At the r2SCAN level, Al at the In position in SnGa2In2O8 (space group P-1) (1 in every 4 substituted) shows a computed widest gap near the Fermi level of 2.293 eV and a computed gap between filled and empty levels of 2.293 eV. According to PBEsol, neutral Ge on the Si site (next to 1 Ge and 3 Sn) in ordered Sn0.25Si0.25Ge0.5 (space group P3m1) (32-atom simulation cell) has a density of states within about 0.4 eV of the Fermi level of 0.108 states/eV per atom. According to HSE06, CuNiSc (space group Cmcm) has a density of states within about 0.2 eV of the Fermi level of 0.479 states/eV per atom. At the HSE06 level, Sb at the Si position in Zn2BaSi2O7 (space group Cmcm) (1 in every 4 substituted) shows a computed widest gap near the Fermi level of 2.081 eV, a computed gap between filled and empty levels of 1.492 eV, a net spin moment of the cell of 1 μB and a largest spin moment on one atom of 0.212 μB. At the r²SCAN+D3(BJ) level, a two-dimensional structure of PtHf2S3Se3 (space group Cm) (number of layers: 2) (remark: doubtful) shows an electron effective mass of 0.99 electron masses. At the PBEsol level, neutral interstitial Co in In6Cu3Co (space group P3m1) (30-atom simulation cell, with respect to the elemental phases) shows a formation energy of 0.84 eV. According to r2SCAN, the (11-20) ZnKSb surface (space group P-6m2) (d_slab = 6.7 Å) has a surface energy of 0.48 J/m². According to r²SCAN+D3(BJ), In at the Mo position in Mo2WTaSe8 (space group Imm2) (1 in every 4 substituted) has a density of states within about 0.4 eV of the Fermi level of 0.531 states/eV per atom. At the PBEsol level, the (100) ZnHg2S3 surface (space group Cmc21) (d_slab = 18.1 Å) shows a surface energy of 0.25 J/m². According to r²SCAN+D3(BJ)-ATM, CaTi2O4 (space group Cmcm) has a density of states within about 0.4 eV of the Fermi level of 0.410 states/eV per atom. According to mBEEF, a neutral La monovacancy (7-fold site) in Pt3La3Ge (space group P-1) (28-atom simulation cell) has a density of states within about 0.4 eV of the Fermi level of 0.662 states/eV per atom. According to PBEsol, a neutral Ru monovacancy (site 1 of 2) in GaRu4Ti5 (space group P4/mmm) (40-atom simulation cell) has a density of states within about 0.4 eV of the Fermi level of 0.549 states/eV per atom. At the optB88-vdW level, the (100) Pt2Ca2Ge surface (space group Fdd2) (d_slab = 4.9 Å) shows a density of states within about 0.2 eV of the Fermi level of 0.511 states/eV per atom. According to r2SCAN, Ru substituting for Co in MnCo2Al (space group Fm-3m) (1 in 16) (remark: doubtful) has a density of states within about 0.4 eV of the Fermi level of 0.749 states/eV per atom, a spin polarisation near the Fermi level of 22.17 %, a net spin moment of the cell of 32.39 μB and a largest spin moment on one atom of 2.957 μB. At the HSE06 level, Pd3Fe8Mn (space group Pmmm) shows a density of states within about 0.4 eV of the Fermi level of 0.372 states/eV per atom, a spin polarisation near the Fermi level of -38.84 % and a largest spin moment on one atom of 4.044 μB. At the MS-PBEl level, B at the N position in MoHf4C3N2 (space group R-3m) (1 in every 6 substituted) (remark: doubtful: it includes the strain energy of another functional's geometry) shows a substitution energy of 2.48 eV. According to r2SCAN, a neutral Rh monovacancy (5-fold site) in Rh6MgSi4 (space group P-6m2) (33-atom simulation cell, with respect to the elemental phases) has a formation energy of 2.28 eV. At the rVV10 level, MnTe2 (space group P-3m1) shows a Young's modulus (Hill average) of 38.89 GPa, an elastic constant C11 of 69.03 GPa, an elastic constant C12 of 20.95 GPa, an elastic constant C13 of 26.83 GPa, an elastic constant C33 of 42.99 GPa and an elastic constant C44 of 12.42 GPa. At the r2SCAN level, the (110) ZrY2As3 surface (space group I4/mmm) (d_slab = 5.6 Å) shows a surface energy of 0.72 J/m². According to HSE06, Au3Na2KP2 (space group R-3m) has a computed band gap of 0.71 eV. According to PET-OMat-S (machine-learned potential), Sn2NiLa6 (space group Fm-3m) has a longitudinal speed of sound in a polycrystal of 2.939 km/s, a transverse speed of sound in a polycrystal of 1.555 km/s and an elastic Debye temperature of 164.1 K. At the HSE06 level, the (100) ZnHg2Te3 surface (space group I-4m2) (d_slab = 9.0 Å) shows a computed smallest direct gap of 1.512 eV. According to r²SCAN+D3(BJ), neutral O at an interstitial site in Mo3TiS8 (space group Pmm2) (24-atom simulation cell) has a largest shift of a host atom of 0.626 Å. According to WC, the (110) surface of MnFe8 (space group I4/mmm) (11.8 Å film) (remark: doubtful: it includes the strain energy of another functional's geometry) has a surface energy of 2.90 J/m². According to SevenNet-0 (machine-learned potential), TaNb6C2N5 (space group P-6m2) has a bulk modulus of 284 GPa. At the rVV10 level, a neutral S-on-Te antisite (site 4 of 4) in Hf4SSe3Te4 (space group Pm) (24-atom cell, from the pure elements) shows a formation energy of -1.29 eV. At the PET-MAD-S 1.6 (machine-learned potential) level, Ga substituting for Sb (6-fold site) in KV3Sb5 (space group P6/mmm) (1 in 15) shows a substitution energy of -0.18 eV. According to rev-vdW-DF2, MoSeTe (space group P63mc) has an electron effective mass of 0.53 electron masses. According to v2-sregTM, Mg at the Ta position in L12 Rh3Ta (space group Pm-3m) (1 in every 8 substituted) has a density of states within about 0.4 eV of the Fermi level of 0.661 states/eV per atom. According to HSE06, a neutral H interstitial in Li2CaHfF8 (space group I-4) (24-atom cell, from the pure elements) has a formation energy of 2.85 eV. According to GW (G0W0@HSE06), stannic sulfide (space group I41/amd) has a computed widest gap near the Fermi level of 2.353 eV and a computed gap between filled and empty levels of 2.353 eV. As measured, SnS2 (phase not stated) has a band gap of 2.18 eV (bulk). At the HSE06 level, Zn at the Mn position in MnCrV2 (space group P4/mmm) (1 in every 8 substituted) shows a density of states within about 0.4 eV of the Fermi level of 0.515 states/eV per atom.